First-principles data

r2SCAN+rVV10 run on amorphous CaMgSi2O6 network, one Ar atom, at one cell's lowest site, centred 1.71 Å from the nearest atom of the undisturbed glass, closest contact Ar to O 2.68 Å, at rest (remark: a learned potential made the glass; bonds of the glass change) finished: highest harmonic eigenfrequency of the guest with the glass immobilised = 230 1/cm, harmonic wavenumber ν̃ of the 2nd highest guest mode in a rigid glass matrix = 130 1/cm, ω_harm of the guest (3rd highest mode, fixed host) = 90 1/cm
r2SCAN+rVV10 run on amorphous GeSe2 network, one CH4 molecule, at one cell's bottleneck, centred 2.5 Å from the nearest atom of the undisturbed glass, closest contact H to Se 2.51 Å, at the transition state (remark: a learned potential made the glass) finished: highest harmonic eigenfrequency of the guest with the glass immobilised = 3170 1/cm, harmonic wavenumber ν̃ of the 2nd highest guest mode in a rigid glass matrix = 3150 1/cm, ω_harm of the guest (3rd highest mode, fixed host) = 3130 1/cm, harmonic vibrational frequency of the guest's 4th highest mode with the glass atoms frozen = 3010 1/cm, harmonic vibrational frequency of the guest's 5th highest mode with the glass atoms frozen = 1530 1/cm, harmonic vibrational frequency of the guest's 6th highest mode with the glass atoms frozen = 1530 1/cm
r2SCAN+rVV10 run on amorphous TiSi2O6 network, one Ar atom, at one cell's lowest site, centred 3.08 Å from the nearest atom of the undisturbed glass, closest contact Ar to O 3.13 Å, at rest (remark: a learned potential made the glass) finished: highest harmonic eigenfrequency of the guest with the glass immobilised = 90 1/cm, harmonic wavenumber ν̃ of the 2nd highest guest mode in a rigid glass matrix = 50 1/cm, ω_harm of the guest (3rd highest mode, fixed host) = 30 1/cm
r2SCAN+rVV10 run on amorphous GeSe, one H2 molecule, at one cell's bottleneck, in a ring of 11 Ge and 5 Se atoms, centred 2.08 Å from the nearest atom of the undisturbed glass, closest contact H to Se 2.41 Å, at the transition state (remark: a learned potential made the glass) finished: highest harmonic eigenfrequency of the guest with the glass immobilised = 4290 1/cm, harmonic wavenumber ν̃ of the 2nd highest guest mode in a rigid glass matrix = 750 1/cm, ω_harm of the guest (3rd highest mode, fixed host) = 480 1/cm, harmonic vibrational frequency of the guest's 4th highest mode with the glass atoms frozen = 340 1/cm, harmonic vibrational frequency of the guest's 5th highest mode with the glass atoms frozen = 130 1/cm
r2SCAN+rVV10 run on a-SiOₓ (x = 1.75, Si40O70 model), one triplet O2 molecule, at one cell's bottleneck, in a ring of 7 Si and 7 O atoms, centred 1.9 Å from the nearest atom of the undisturbed glass, closest contact O to O 2.48 Å, at the transition state (remark: the glass is a bond-switching model; the search can miss sites where the gas takes an electron or reacts) finished: highest harmonic eigenfrequency of the guest with the glass immobilised = 1610 1/cm, harmonic wavenumber ν̃ of the 2nd highest guest mode in a rigid glass matrix = 290 1/cm, ω_harm of the guest (3rd highest mode, fixed host) = 250 1/cm, harmonic vibrational frequency of the guest's 4th highest mode with the glass atoms frozen = 170 1/cm, harmonic vibrational frequency of the guest's 5th highest mode with the glass atoms frozen = 160 1/cm
r2SCAN+rVV10 run on amorphous HfAl2O5, one H2 molecule, at one cell's lowest site, centred 2.29 Å from the nearest atom of the undisturbed glass, closest contact H to O 2.01 Å, at rest (remark: a learned potential made the glass; for the intact gas, which may also react with the glass) finished: highest harmonic eigenfrequency of the guest with the glass immobilised = 4330 1/cm, harmonic wavenumber ν̃ of the 2nd highest guest mode in a rigid glass matrix = 740 1/cm, ω_harm of the guest (3rd highest mode, fixed host) = 570 1/cm, harmonic vibrational frequency of the guest's 4th highest mode with the glass atoms frozen = 480 1/cm, harmonic vibrational frequency of the guest's 5th highest mode with the glass atoms frozen = 400 1/cm, harmonic vibrational frequency of the guest's 6th highest mode with the glass atoms frozen = 350 1/cm
r2SCAN+rVV10 run on a-SiOₓ (x = 1.5, Si44O66 model), one NH3 molecule, at one cell's lowest site, centred 2.2 Å from the nearest atom of the undisturbed glass, closest contact N to Si 1.96 Å, at rest (remark: the glass is a bond-switching model) finished: highest harmonic eigenfrequency of the guest with the glass immobilised = 3520 1/cm, harmonic wavenumber ν̃ of the 2nd highest guest mode in a rigid glass matrix = 3500 1/cm, ω_harm of the guest (3rd highest mode, fixed host) = 3400 1/cm, harmonic vibrational frequency of the guest's 4th highest mode with the glass atoms frozen = 1630 1/cm, harmonic vibrational frequency of the guest's 5th highest mode with the glass atoms frozen = 1620 1/cm, harmonic vibrational frequency of the guest's 6th highest mode with the glass atoms frozen = 1340 1/cm
r2SCAN+rVV10 run on amorphous MgAl2O4, one Ar atom, at one cell's lowest site, centred 2.15 Å from the nearest atom of the undisturbed glass, closest contact Ar to O 2.59 Å, at rest (remark: a learned potential made the glass; bonds of the glass change) finished: highest harmonic eigenfrequency of the guest with the glass immobilised = 260 1/cm, harmonic wavenumber ν̃ of the 2nd highest guest mode in a rigid glass matrix = 230 1/cm, ω_harm of the guest (3rd highest mode, fixed host) = 130 1/cm